First-principles data

Q: What does HSE06 give for the SrLa4(101) surface (I4/mmm) (11.0 Å thick film)?
A: The work function is 2.79 eV.

Task: estimate the vdW-DF-cx result for the ScAgSe2(001) surface (P212121) (6.5 Å thick film).
Answer: electron affinity 4.22 eV

Q: What does HSE06 give for the CaScTiPt2(100) surface (I-4m2) (10.9 Å thick film) (remark: doubtful: it includes the strain energy of another functional's geometry)?
A: The surface energy γ is 1.36 J/m2.

Q: What does r2SCAN+SOC give for Pb substituting for Mg in MgC2 (P42/mnm) (1 in 16)?
A: The substitutional energy is 4.39 eV.

Q: What does PBEsol give for Vac_Si[0] in BaAl2Si2 (I4/mmm) (cell size N_atoms = 25)?
A: The near-Fermi-level density of states (DOS, window half-width ≈ 0.4 eV) is 0.335 states/eV per atom.

Q: What does CHGNet 0.3.0 (machine-learned potential) give for W4Al3InO16 (P-1)?
A: The modulus of rigidity (Hill average) is 60.45 GPa, the aggregate Young's modulus Y (VRH) is 162.9 GPa, the highest zone-center phonon frequency of the computed cell is 788.4 cm⁻¹, the enthalpy of mixing ΔH_mix from the I41/a end members WAlO4 and WInO4 is 17.40 meV per atom, the ν_VRH is 0.348 and the polycrystalline P-wave velocity is 5.952 km/s.

Q: What does r2SCAN+rVV10 give for Sc_Ti in L12 TiPd3 (1/8 substitution)?
A: The substitutional energy is -1.33 eV.

Q: What does r2SCAN+D3(BJ) give for Hf2TiVTe8 (C2/m)?
A: The mass density is 7.197 g cm⁻³, the average nearest-neighbor distance ⟨dNN⟩ is 2.808 angstrom, the lattice parameter along the a axis is 27.17 angstrom, the b is 3.852 angstrom, the c-axis lattice parameter is 6.718 angstrom and the β (conventional cell) is 104.3 degrees.

Task: estimate the r2SCAN+D3(BJ) result for O_N (site 1 of 2) in Y5ZrN6 (C2/m) (1/18 substitution).
Answer: substitutional energy -2.53 eV

Task: estimate the r2SCAN result for Cs_Rb in RbBrF2 (R-3m) (Cs doping level: 25%).
Answer: calculated largest gap near EF 3.477 eV and calculated energy of the lowest unoccupied state relative to the highest occupied state 3.477 eV

Q: What does HSE06 give for Au_Mg (4-fold site) in tetragonal Mg2TiO4 (1/8 substitution)?
A: The lattice parameter along the a axis is 5.988 angstrom, the c-axis lattice parameter is 8.553 angstrom, the average distance from the dopant site to its 4 nearest neighbors is 2.187 angstrom and the ΔV_atom/V_atom is 2.556 %.

Q: What does r2SCAN+rVV10 give for Fe9O10 (P-1) (remark: not the ground state)?
A: The near-Fermi-level density of states (DOS, window half-width ≈ 0.4 eV) is 0.308 states/eV per atom, the near-EF spin polarization is -99.96 % and the largest local magnetic moment (spin contribution) is 3.752 Bohr magnetons.